{"compound": "Na2TeO4", "space_group": "No. 60", "method": "DFT (r2SCAN)", "net moment [μB per atom]": 0.00}
{"compound": "Ni3PdSn4", "space_group": "No. 11", "method": "DFT (r2SCAN)", "net moment [μB per atom]": 0.00}
{"compound": "ScTiAs", "space_group": "No. 129", "method": "DFT (PBEsol)", "net moment [μB per atom]": 0.00}
{"compound": "AlTeBr", "space_group": "No. 62", "method": "r²SCAN+rVV10", "net moment [μB per atom]": 0.00}
{"compound": "Li16Tl15Zn16AuS32", "space_group": "No. 1", "method": "DFT (r2SCAN)", "net moment [μB per atom]": 0.00}
{"compound": "NiAs-type RhTe", "method": "r²SCAN+rVV10", "net moment [μB per atom]": 0.00}
{"compound": "Ti8O13", "space_group": "R-3", "method": "hybrid DFT (HSE06)", "net moment [μB per atom]": 0.29}
{"compound": "Tb4AgGa12", "space_group": "Im-3m", "method": "DFT (r2SCAN)", "remark": "4f moments left out", "net moment [μB per atom]": 0.00}
{"compound": "antifluorite Mg2C", "method": "r²SCANh", "net moment [μB per atom]": 0.00}
{"compound": "Cs24Cr7WO28", "space_group": "No. 1", "method": "hybrid DFT (HSE06)", "remark": "the magnetic order is undecided", "net moment [μB per atom]": 0.03}
{"compound": "LiSmW2O8", "space_group": "No. 82", "method": "DFT (r2SCAN)", "remark": "4f moments left out", "net moment [μB per atom]": 0.00}
{"compound": "Bi2NiO6", "space_group": "No. 136", "method": "hybrid DFT (HSE06)", "net moment [μB per atom]": 0.00}
{"compound": "Lu2Ni2Al", "space_group": "No. 71", "method": "DFT (PBEsol)", "net moment [μB per atom]": 0.00}
{"compound": "Ta2OsAl3", "space_group": "P63/mmc", "method": "DFT (r2SCAN)", "net moment [μB per atom]": 0.00}
{"compound": "FeCo4", "space_group": "No. 87", "method": "DFT (r2SCAN)", "net moment [μB per atom]": 2.10, "observed": "Fe0.2Co0.8 (alloy): saturation moment per atom = 1.95 μB"}
{"compound": "CuGaTeS", "space_group": "No. 24", "method": "DFT (r2SCAN)", "net moment [μB per atom]": 0.00}
{"compound": "NaAu4Ga2", "space_group": "P21/c", "method": "DFT (r2SCAN)", "net moment [μB per atom]": 0.00}
{"compound": "Sn5Te6", "space_group": "R-3m", "method": "r²SCAN+rVV10", "net moment [μB per atom]": 0.00}
{"compound": "CaScBi", "space_group": "No. 129", "method": "r²SCAN+rVV10", "net moment [μB per atom]": 0.00}
{"compound": "alpha-Hf2O(PO4)2", "method": "DFT (r2SCAN)", "net moment [μB per atom]": 0.00}
{"compound": "Mn13Fe3", "space_group": "No. 38", "method": "DFT (r2SCAN)", "net moment [μB per atom]": 0.36}
{"compound": "BiGeTe3", "space_group": "No. 148", "method": "r²SCAN+rVV10", "net moment [μB per atom]": 0.00}
{"compound": "TiV6W5", "space_group": "No. 71", "method": "DFT (r2SCAN)", "remark": "the magnetic order is undecided", "net moment [μB per atom]": 0.08}
{"compound": "PrNi", "space_group": "No. 63", "method": "DFT (r2SCAN)", "remark": "4f moments left out", "net moment [μB per atom]": 0.00, "observed": "saturation moment per atom = 1.13 μB (bulk magnetization)"}
{"compound": "Li2ZnSiTe4", "space_group": "No. 121", "method": "hybrid DFT (HSE06)", "net moment [μB per atom]": 0.00}
{"compound": "Sr2Pd7ZnP3", "space_group": "I-4m2", "method": "DFT (r2SCAN)", "net moment [μB per atom]": 0.00}
{"compound": "Ti2CSe", "space_group": "No. 194", "method": "DFT (r2SCAN)", "net moment [μB per atom]": 0.00}
{"compound": "Ca3HgN", "space_group": "No. 221", "method": "DFT (PBEsol)", "net moment [μB per atom]": 0.00}
{"compound": "Cs2NaLaH6", "space_group": "No. 225", "method": "hybrid DFT (HSE06)", "net moment [μB per atom]": 0.00}
{"compound": "Li2SrSiO4", "space_group": "No. 152", "method": "DFT (r2SCAN)", "net moment [μB per atom]": 0.00}
{"compound": "Ta24W7Bi", "space_group": "No. 69", "method": "DFT (r2SCAN)", "net moment [μB per atom]": 0.00}
{"compound": "LaNi4O(AsO3)(AsO4)2", "space_group": "No. 1", "method": "DFT (r2SCAN)", "net moment [μB per atom]": 0.00}